{"compound": "H-covered Si(110) surface", "system": "band of the bend of SiH bonded to Ge and two Si (4 modes per cell) at the reacting site before the step H* + H* → H2(g) (at two bonded surface atoms (Si-H and Ge-H)), computational cell 1.3 nm² in area", "method": "r²SCAN+rVV10", "remark": "not checked against measurements; this method's intensities are noisy on Si and Ge, and weak ones by twofold or more", "infrared intensity (per cell, field normal to the surface) [km/mol]": 2.8}
{"compound": "(101)-oriented alpha-cristobalite SiO2 with 4.9 Q3 Si-OH surface sites per nm²", "system": "band of the O-H stretch of weakly hydrogen-bonded OH bonded to Si (one mode per cell) at the reacting site before the step O-H* + GaMe3 → O-GaMe2* + CH4, computational cell 1.6 nm² in area", "method": "r²SCAN+rVV10", "remark": "not checked against measurements", "infrared intensity (per cell, field normal to the surface) [km/mol]": 18}
{"compound": "β-Si3N4(0001) with 6.0 NH2 and 6.0 NH per nm²", "system": "band of the antisymmetric Si-C stretch of CH3 bonded to Si (mixed with the rock of CH3 bonded to Si; skeletal bend at Si bonded to two C, Cl and N; one mode per cell) at the reacting site after the step N-H* + SiMe3Cl → N-SiMe2Cl* + CH4, 1.5 nm² cell", "method": "HSE06-D3(BJ)", "remark": "not checked against measurements; the product may have lower forms", "infrared intensity (per cell, field normal to the surface) [km/mol]": 2.6}